DFT results

Ba2Au4In3Sb (P-4m2); HSE12; density of electronic states g(E) within roughly 0.4 eV on either side of the Fermi level: 0.425 states/eV per atom
D011 NiAl3, Si atom occupying a Ni lattice site (SiNi), substituted fraction x = 1/8; PBEsol; density of electronic states g(E) within roughly 0.4 eV on either side of the Fermi level: 0.278 states/eV per atom
SrAuZn3 (I4mm); HSE06; density of electronic states g(E) within roughly 0.4 eV on either side of the Fermi level: 0.434 states/eV per atom
Ru4NiAl2Ge3 (Cm); r2SCAN; density of electronic states g(E) within roughly 0.4 eV on either side of the Fermi level: 0.373 states/eV per atom; E_mix (ref. Ru4NiGe5 and Ru4NiAl5, both C2/m): -47.59 meV per atom
Mg3YZn3 (P63/m); PBEsol; density of electronic states g(E) within roughly 0.4 eV on either side of the Fermi level: 0.405 states/eV per atom
ThSi2-type YSi₂ (I4₁/amd), manganese incorporated on the yttrium sublattice, 1/10 substitution; LDA; density of electronic states g(E) within roughly 0.4 eV on either side of the Fermi level: 0.480 states/eV per atom; spin polarisation near the Fermi level: -6.67 %; total spin moment per cell: 3.355 μB; largest atomic spin magnetic moment: 3.119 μB
Ti3IrRh2 (P4/mmm), Mn substituting for Ti (next to 4 Ir, 4 Rh and 4 Ti), 1 in 12; HSEsol; density of electronic states g(E) within roughly 0.4 eV on either side of the Fermi level: 0.478 states/eV per atom; spin polarisation near the Fermi level: -8.03 %; total spin moment per cell: 2.572 μB; largest atomic spin magnetic moment: 4.287 μB
Ti2Pt9Ge (P4/mmm), neutral Ti vacancy, 24-atom cell; r2SCAN; density of electronic states g(E) within roughly 0.4 eV on either side of the Fermi level: 0.527 states/eV per atom
Fe4Co3NiB4 (Amm2), Ru atom occupying a Fe lattice site (RuFe) (site 2 of 3), substituted fraction x = 1/12; LDA; density of electronic states g(E) within roughly 0.4 eV on either side of the Fermi level: 1.054 states/eV per atom; spin polarisation near the Fermi level: -21.73 %; total spin moment per cell: 22.36 μB; largest atomic spin magnetic moment: 1.485 μB
Heusler MnCo2Ge, W atom occupying a Mn lattice site (WMn), substituted fraction x = 1/8; PBEsol; density of electronic states g(E) within roughly 0.4 eV on either side of the Fermi level: 0.499 states/eV per atom; spin polarisation near the Fermi level: 22.37 %; total spin moment per cell: 39 μB; largest atomic spin magnetic moment: 3.111 μB
GdTi7C8 (Fmmm), close dopant pair; r2SCAN; density of electronic states g(E) within roughly 0.4 eV on either side of the Fermi level: 0.200 states/eV per atom; spin polarisation near the Fermi level: 0.47 %; total spin moment per cell: 13.77 μB; largest atomic spin magnetic moment: 6.865 μB; energy of the pair relative to the two isolated defects: -0.496 eV
Nb3Mo2 (I4/mmm), Ti atom occupying a Mo lattice site (TiMo), substituted fraction x = 1/10; r2SCAN; density of electronic states g(E) within roughly 0.4 eV on either side of the Fermi level: 0.903 states/eV per atom